Calculated properties

When CaGe<sub>4</sub>O<sub>9</sub> (C2, No. 5) is calculated with MACE-MPA-0 (machine-learned potential) (remark: without LO-TO splitting), the highest phonon wavenumber at q = 0 (without LO–TO splitting) is 827 1/cm. We ran rVV10 on C10H20MgO12 (P-1) (at 1 GPa) (remark: without LO-TO splitting) and found that its highest phonon wavenumber at q = 0 (without LO–TO splitting) is 3439 1/cm. When C4Cl3CoO4Ge (R3) (at 1 GPa) is calculated with SevenNet-l3i5+D3(BJ) (machine-learned potential) (remark: without LO-TO splitting), the highest phonon wavenumber at q = 0 (without LO–TO splitting) is 2109 1/cm. When C<sub>6</sub>H<sub>3</sub>I<sub>3</sub> (P2<sub>1</sub>2<sub>1</sub>2<sub>1</sub>, No. 19) is calculated with HSE06+D3 (remark: without LO-TO splitting), the highest phonon wavenumber at q = 0 (without LO–TO splitting) is 3209 1/cm. When Ba2Ir2Al7Ga (P2/m) is calculated with DFT-PBEsol (remark: without LO-TO splitting), the highest phonon wavenumber at q = 0 (without LO–TO splitting) is 474 1/cm. When AgAuGa2O4 (C2) is calculated with MACE-MPA-0+D3(BJ) (machine-learned potential) (remark: without LO-TO splitting), the highest phonon wavenumber at q = 0 (without LO–TO splitting) is 681 1/cm. We ran MACE-MPA-0 (machine-learned potential) on FeCoO4 (Imm2) (remark: without LO-TO splitting) and found that its highest phonon wavenumber at q = 0 (without LO–TO splitting) is 501 1/cm. We ran SevenNet-l3i5 (machine-learned potential) on Np (P4/nmm) (+1.2% biaxial strain in the (001) plane) (remark: without LO-TO splitting) and found that its highest phonon wavenumber at q = 0 (without LO–TO splitting) is 131 1/cm. When Hg<sub>2</sub>Zn<sub>5</sub>S<sub>7</sub> (I-4m2, No. 119) is calculated with DFT (r2SCAN) (remark: without LO-TO splitting), the highest phonon wavenumber at q = 0 (without LO–TO splitting) is 326 1/cm. We ran MACE-MPA-0 (machine-learned potential) on CrPt4 (I4/m) (remark: not the ground state; without LO-TO splitting) and found that its highest phonon wavenumber at q = 0 (without LO–TO splitting) is 167 1/cm. We ran PET-OMat-S (machine-learned potential) on MgHfTe2 (P63/mmc) (remark: without LO-TO splitting) and found that its highest phonon wavenumber at q = 0 (without LO–TO splitting) is 243 1/cm. We ran DFT-PBEsol on CsLaIn<sub>2</sub>Cl<sub>6</sub> (R3, No. 146) (remark: without LO-TO splitting) and found that its highest phonon wavenumber at q = 0 (without LO–TO splitting) is 238 1/cm.